When cubic Si3N4 (+1.6% uniaxial strain along [001]) is calculated with GFN1-xTB (tight binding), the theoretical smallest direct gap is 4.406 eV. In experiments on unstrained Si3N4 (c (cubic), Fd-3m), the band gap is 4.8 eV. When trigonal TaNbSi2C4 [P3m1] is calculated with GGA-PBEsol, the density of states within about 0.2 eV of the Fermi level is 0.370 states/eV per atom, the shear modulus (Hill average) is 90.58 GPa, the Young's modulus (Hill average) is 236.9 GPa, the elastic constant C11 is 379.1 GPa, the elastic constant C12 is 116.4 GPa and the elastic constant C13 is 112.6 GPa. When zinc-blende AlN (+3.38% shear strain between [110] and [001]) is calculated with AM05, the energy relative to the unstrained cell is 6.753 meV/atom and the shear stress is 6.096 GPa. We ran HSE03 on orthorhombic Zr2AuAg [Cmmm] and found that its lowest optical phonon at the zone centre (negative if imaginary) is 77.75 cm⁻¹. When rhombohedral ZnHfO3 [R-3] is calculated with WC, the volume is 11.5 Å³/atom. We ran B3LYP on rhombohedral In6WO12 [R-3] (-3% biaxial strain in the (0001) plane) and found that its theoretical smallest direct gap is 4.168 eV. When NaAgPbSnCl6 [R3] is calculated with DFT-LDA (remark: doubtful), the mean electronic relative permittivity is 4.059, the long-wavelength refractive index (mean over directions) is 2.015 and the birefringence (extraordinary less ordinary index) is -0.040. We ran GGA-PBEsol on trigonal GaAl5P5Sb [P3m1] (on the lattice of GaAl5As5Sb) and found that its theoretical band gap is 0.00 eV. We ran GGA-PBEsol on tetragonal Zr4Al [I4/m] and found that its lowest optical phonon at the zone centre (negative if imaginary) is 42.07 cm⁻¹. When chalcopyrite MgGeAs2 is calculated with PET-OMAD-S (machine-learned potential), the shear modulus (Hill average) is 24.57 GPa, the Young's modulus (Hill average) is 64.14 GPa, the elastic constant C11 is 82.33 GPa, the elastic constant C12 is 45.51 GPa, the elastic constant C13 is 43.42 GPa and the elastic constant C33 is 68.18 GPa. When orthorhombic Ca3ZnO4 [Cmmm] is calculated with r2SCAN meta-GGA, the electron effective mass is 0.36 m_e. We ran HSE03 on rhombohedral Sc2Co3Ga [R-3m] and found that its volume is 13.9 Å³/atom. When rhombohedral TlScTe2 [R3m] is calculated with PET-OMat-S (machine-learned potential), the bulk modulus is 32 GPa. When orthorhombic GeSiO4 [Cmmm] (-1% biaxial strain in the (001) plane) is calculated with PBEsol+D3, the theoretical smallest direct gap is 3.300 eV. When hexagonal HfCuIn [P63mc] is calculated with mBEEF, the density of states within about 0.2 eV of the Fermi level is 0.240 states/eV per atom. We ran GGA-PBEsol on monoclinic TaNb2Mo3Al2 [C2] and found that its lowest optical phonon at the zone centre (negative if imaginary) is 105.2 cm⁻¹, its electron-phonon coupling constant λ is 0.838 and its electrons' mean free path at 300 K is 1.540 nm. We ran GGA-PBEsol on tetragonal Na2BaSrAs2 [P-4m2] and found that its electron effective mass is 0.18 m_e. We ran HSE06 hybrid DFT on trigonal RbNaTeI6 [P312] and found that its electron effective mass is 1.37 m_e. When tetragonal V2RuNiSn2 [I-42d] (on the lattice of Ta2RuNiSn2) is calculated with GGA-PBEsol, the lowest optical phonon at the zone centre (negative if imaginary) is 68.99 cm⁻¹. When cubic HfAg2In [F-43m] is calculated with GGA-PBEsol, the resistivity at 300 K is 33.9 μΩ cm. When rhombohedral Sn2Ge3SiN8 [R3m] is calculated with GGA-PBEsol (remark: without LO-TO splitting), the highest zone-center phonon is 875 cm-1. When orthorhombic Nb2Sn [Cmmm] is calculated with AM05 (remark: doubtful: it includes the strain energy of another functional's geometry), the formation energy is -0.13 eV/atom. We ran HSE06 hybrid DFT on tetragonal BeCu2SnTe4 [I-4] (-2.4% uniaxial strain along [100], other dimensions held) and found that its theoretical band gap is 0.83 eV. We ran HSE06 hybrid DFT on rhombohedral NbO [R-3m] (remark: without LO-TO splitting) and found that its highest zone-center phonon is 433 cm-1.